Computed values

Q: What does r2SCAN molecular dynamics give for the recoil ejection of F from the surface of Si0.5Ge0.5(100)-(2×1), with one H on each dimer atom, then modified (added HF: 1.6 per nm²) (kick along the outward normal to the F atom, which has 1 F-Si bond to the surface and lies 0.23 Å below the highest atom, 1.22 nm² cell at 0 K, one trajectory after a recoil of 7.8 eV)?
A: The maximum restoring force F_max on F is 3.71 eV/Å, the height gained by the fluorine atom at the force maximum is 0.62 Å, the ejection angle from the surface normal as the F clears the surface is 26 degrees, the lateral translational energy of F upon detachment from the surface is 0.21 eV, the kinetic energy of the substrate when F clears the surface is 0.38 eV and the largest displacement of any substrate atom when the fluorine atom breaks free of the surface is 0.74 Å.

Q: What does r2SCAN molecular dynamics give for the recoil ejection of F from the surface of clean Cu(111) + 1.5 F/nm² (kick along the outward normal to the F atom, which has 3 F-Cu bonds to the surface and is outermost, 0.66 nm² cell at 0 K, one trajectory after a recoil of 4.365 eV) (remark: may be off, as the trajectory didn't conserve energy well; the fragment may still share charge with the slab where its flight was stopped)?
A: The maximum restoring force F_max on F is 2.17 eV/Å, the height gained by the fluorine atom at the force maximum is 0.62 Å, the ejection angle from the surface normal as the F clears the surface is 0 degrees, the lateral translational energy of F upon detachment from the surface is 0.00 eV, the kinetic energy of the substrate when F clears the surface is 0.12 eV and the largest displacement of any substrate atom when the fluorine atom breaks free of the surface is 0.12 Å.

Task: estimate the r2SCAN molecular dynamics result for the recoil ejection of F from the surface of fluorinated α-Al2O3(1-102), with 8.2 terminal F and 8.2 bridging F per nm² (kick along the outward normal to the F atom, which has 1 F-Al bond to the surface and lies 0.01 Å below the highest atom, 1.22 nm² cell at 0 K, one trajectory after a recoil of 8.636 eV).
Answer: maximum restoring force F_max on F 4.94 eV/Å, height gained by the fluorine atom at the force maximum 0.53 Å, ejection angle from the surface normal as the F clears the surface 16 degrees, lateral translational energy of F upon detachment from the surface 0.06 eV, kinetic energy of the substrate when F clears the surface 0.32 eV and largest displacement of any substrate atom when the fluorine atom breaks free of the surface 0.97 Å

Q: What does r2SCAN molecular dynamics give for the recoil ejection of F from the surface of clean Si(100)-p(2×2) buckled-dimer surface after addition of 1.7 HF per nm² (kick along the outward normal to the F atom, which has 1 F-Si bond to the surface and is outermost, 1.18 nm² cell at 0 K, one trajectory after a recoil of 6.825 eV)?
A: The maximum restoring force F_max on F is 3.89 eV/Å, the height gained by the fluorine atom at the force maximum is 0.45 Å, the ejection angle from the surface normal as the F clears the surface is 17 degrees, the lateral translational energy of F upon detachment from the surface is 0.08 eV, the kinetic energy of the substrate when F clears the surface is 0.30 eV and the largest displacement of any substrate atom when the fluorine atom breaks free of the surface is 0.50 Å.